DFT results

In substituting for Cu at the (211) twin boundary in θ-CuAl2, substituting for Cu 0.7 Å from the boundary plane, one solute atom per 0.74 nm² | DFT (r2SCAN) (remark: not checked against measurements; a lower, rearranged form isn't counted) | segregation energy from a substitutional site in bulk CuAl2 (negative if bound) -0.41 eV